self-trapped holes (a peroxide at charge +2) in amorphous In-Ga-Zn oxide (In:Ga:Zn = 1:1:4) by HSE06 (relaxed in HSE06) (remark: a learned potential made the glass; not checked against measurements, and a related check on crystals missed) → standard deviation over sites at the top of the valence band of the effective correlation energy U 0.39 eV
self-trapped-hole peroxide state (q = +2) in a-In-Ga-Zn-O with In:Ga:Zn = 3:2:1 by HSE06 (relaxed in HSE06) (remark: a learned potential made the glass; not checked against measurements, and a related check on crystals missed) → standard deviation over sites at the top of the valence band of the effective correlation energy U 0.21 eV
holes self-trapped as a peroxide in the +2 charge state in amorphous indium gallium oxide (In:Ga atomic ratio 1:1) by HSE06 (relaxed in HSE06) (remark: a learned potential made the glass; not checked against measurements, and a related check on crystals missed) → standard deviation over sites at the top of the valence band of the effective correlation energy U 0.35 eV